{"compound": "(101)-oriented alpha-cristobalite SiO2 with 4.9 Q3 Si-OH surface sites per nm²", "system": "band of the Hf-Cl stretch of Cl bonded to Hf (the lower in wavenumber of 2 such; one mode per cell) at the reacting site after the step Si-O-H* + HfCl4 → Si-O-HfCl3* + HCl (earlier: SiCl4 binds at O-H and loses Cl as HCl, then H2O replaces the grafted group's Cl with OH, releasing HCl (three times)), 1.6 nm² surface cell", "method": "PBEsol", "remark": "such values missed their lab check in r2SCAN+rVV10; the product may have lower forms; less sure, as it couples to atoms that were held", "harmonic vibrational frequency [1/cm]": 317}